- (010)-oriented In2GaP2As surface (Cm), 10.2 Å film: HSE06 computed direct gap E_g,dir 1.796 eV